Simulation summary

| crystal | system | theory | remark | ΔBE(F 1s) vs. F bonded to C in CHF3(g) [eV] |
|---|---|---|---|---|
| amorphous HfO2 with 6.7 F per nm² | F atom (bonded to C; one of 2 alike) of intact adsorbed CHF3, coverage 0.84 per nm² | PBEsol ΔSCF on r2SCAN+rVV10 geometries | not checked against measurements; one small patch, and a learned potential made the glass; the surface is metastable, as it has a lower form | -0.15 |